Compound  Space group  System  Method  Remark  Result  observed
GeInN₃Zn  P2₁  substitutional Si on the Ge site, 1 out of 6  hybrid DFT (HSE06)  -  calculated largest Eg near the Fermi energy 2.293 eV; calculated HOMO-LUMO energy gap ΔEHL 2.293 eV  -
InN₈Sc₆Y  C2/m  -  r2SCAN+rVV10  -  calculated largest Eg near the Fermi energy 0.759 eV; calculated HOMO-LUMO energy gap ΔEHL 0.759 eV  -
CoRhTi₄  P4/mmm  neutral Co on the Ti site (next to 4 Co, 1 Rh and 9 Ti), 24-atom supercell  PBEsol+SOC  doubtful  total spin moment ms of the cell 1.988 Bohr magnetons  -
AgRhTi₄  -  slab cut parallel to the (110) plane, thickness ≈ 8 Å, Ir substituted for the outermost Rh  DFT (PBEsol)  -  workfunction 4.1 eV  -
Bi₂Cl₂SSe  P3m1  substitutional Y on the Bi site (next to 3 Cl and 3 Se), 1 out of 8  MS1  doubtful: it includes the strain energy of another functional's geometry  energy of substitution -5.0 eV  -
Co₃CuNi₄  P2/m  -  EAM (force field)  -  Hill-averaged shear modulus GH 74.96 GPa; Young's modulus E in the Hill approximation 196.7 GPa; highest Γ-point phonon frequency of the simulation cell 314.3 cm^-1; mixing enthalpy with respect to P2/m Co₃Ni₅ and P2/m Co₃Cu₅ 4.846 meV/atom; Poisson's ratio νH in the Hill approximation 0.312; longitudinal sound velocity vl (polycrystalline) 5.553 km/s  -
Ti2FeIn  P4/mmm  -  hybrid DFT (HSE06)  -  calculated bandgap energy 0.0 eV  -
Sc2MoGa5  I4mm  Mg substituting for Sc, 1 in 8  DFT (r2SCAN)  -  density of electronic states g(E) within roughly 0.4 eV on either side of the Fermi level 0.375 states/eV per atom  -
CuSeSrTe₂Y  Cmcm  substitutional Ni on the Cu site, 1 out of 6  DFT (r2SCAN)  -  a-axis lattice constant 4.265 Å; lattice parameter b 14.42 Å; unit-cell edge length c 10.80 Å; mean dopant–neighbour distance over the 4 closest atoms 2.562 Å; per-atom volume change ΔV/V0 -0.225 %  -
Ag₂SSe₄Sr₂Zr  Cm  -  DFT (r2SCAN)  -  ΔHf -1.5 eV/atom  -
Ti3B4  Immm  (010) surface, 8.1 Å film  DFT (r2SCAN)  -  nearest-neighbor distance averaged over all atoms 1.989 Å; separation of the film's two opposite outermost atomic planes 6.518 Å; closest atom–atom distance 1.747 Å  -
Al₂Ni₃  Fdd2  -  DFT (PBEsol)  without LO-TO splitting  highest-frequency Γ mode without LO–TO splitting 380 cm^-1  -
cinnabar-type cadmium telluride  P3₁21  -  hybrid DFT (HSE06)  -  calculated largest Eg near the Fermi energy 0.861 eV; calculated HOMO-LUMO energy gap ΔEHL 0.861 eV  CdTe (zinc blende, F-43m): band gap = 1.47 eV (298 K)
HfMgO₇Ti₂  C2  neutral native Ti interstitial, vs. pure elements, 33 atoms/cell  DFT (PBEsol)  doubtful  formation energy E_f 1.3 eV  -
HfAu2Al  P63/mmc  (10-10) surface, 3.8 Å film  DFT (r2SCAN)  -  surface energy σ 1.8 J/m²  -
Ge₃Rh₅  Pbam  (100) surface plane, t_film = 13.5 Å  optPBE-vdW  -  density of electronic states g(E) within roughly 0.2 eV on either side of the Fermi level 0.664 states/eV per atom  -